First-principles data

FrAg2CuS2 (space group C2/m, monoclinic)
functional: DFT-PBEsol
mean electron effective mass: 0.45 m_e

Ga2F3 (space group C2/m), at 4 GPa
functional: GLLB-SC
mean electron effective mass: 0.64 m_e

RuFeP4 (space group P2/m, monoclinic), +2% (001) biaxial strain, out-of-plane dimension fixed
functional: DFT-r2SCAN
mean electron effective mass: 1.17 m_e

C18H10Cl2 (space group P-1), at 1 GPa
functional: r2SCAN+D3(BJ)
remark: doubtful
mean electron effective mass: 4.29 m_e

Rb2TiWN4 (space group I-4, tetragonal), +2% (001) biaxial strain, out-of-plane dimension fixed
functional: DFT-PBEsol
mean electron effective mass: 0.53 m_e

alpha-magnesium sesquicarbide, under 3 GPa pressure
functional: mTASK
mean electron effective mass: 0.46 m_e

AgAlSiS4 (space group I-4, tetragonal)
functional: MS0
mean electron effective mass: 0.36 m_e

C8H18N2Te4 (space group C2/m, monoclinic), biaxial ε∥ = +1.5%, (100) plane
functional: HSE12
mean electron effective mass: 1.14 m_e

Al3GaNPAs2 (space group Cm, monoclinic)
functional: DFT (LDA)
mean electron effective mass: 0.16 m_e

Sn4TeS7 (space group P3m1), -1.5% biaxial strain in the (0001) plane
functional: rVV10
mean electron effective mass: 0.43 m_e

Si3TeO8 (space group C2, monoclinic), fixed TeSe3O8 cell
functional: SCAN+rVV10
mean electron effective mass: 1.63 m_e

Rb2LaReN4 (space group I-4, tetragonal)
functional: vdW-DF3-opt2
mean electron effective mass: 0.63 m_e

C10H6In2F4N4 (space group C2/m)
functional: r2SCAN+D3(BJ)
mean electron effective mass: 1.38 m_e

xenon (space group Fm-3m, cubic)
functional: DFT (LDA)
mean electron effective mass: 0.33 m_e

ordered SiS0.5Se1.5 (space group C2/m, monoclinic), C2/m site ordering, fraction of unlike pairs = 50%
functional: rVV10
mean electron effective mass: 0.64 m_e

ordered K1.5Na0.5AuAs (space group Pm, monoclinic)
functional: HLE17
mean electron effective mass: 0.34 m_e

CdCN2 (space group R-3m), -0.8% biaxial strain in the (0001) plane
functional: vdW-DF-cx
mean electron effective mass: 0.69 m_e

PbGe2Cl6 (space group C2/m, monoclinic), -3% [100] uniaxial strain
functional: DFT-r2SCAN
mean electron effective mass: 0.53 m_e

C6H4BCl3N2Se (space group C2/m)
functional: r2SCAN+rVV10
mean electron effective mass: 2.69 m_e

C32H34N2O2S2 (space group P-1, triclinic), under 4.5 GPa pressure
functional: rVV10
remark: doubtful: the cell isn't fully relaxed
mean electron effective mass: 1.59 m_e

In2AlGa3Se6 (space group P1, triclinic), chemically ordered, P1
functional: rev-vdW-DF2
mean electron effective mass: 0.20 m_e

Ag3InAl2Se6 (space group I-4, tetragonal), under 2 GPa pressure
functional: DFT-r2SCAN
mean electron effective mass: 0.15 m_e

Cs3RbI4 (space group Im-3m)
functional: DFT (LDA)
mean electron effective mass: 0.36 m_e

ordered Mg0.6Hg0.4Se (space group I-4m2, tetragonal)
functional: mTASK
mean electron effective mass: 0.27 m_e